Calculated properties

aluminum selenide [Cc] by r2SCAN+rVV10 shifted to the HSE06 gap => long-wavelength index of refraction 2.37, high-frequency relative permittivity 5.61, index of refraction at 589 nm 2.49, Δn (long-wavelength limit) 0.004, birefringence at a wavelength of 589 nm 0.008, Abbe value 16
Sr2CrNbO6 [Fm-3m] by r2SCAN+U shifted to the HSE06 gap => long-wavelength index of refraction 2.16, high-frequency relative permittivity 4.69, index of refraction at 589 nm 2.23, Abbe value 23, optical absorption edge at 1 μm⁻¹ (direct transitions only) 4.36 eV, calculated absorption onset relative to the band gap 1.09 eV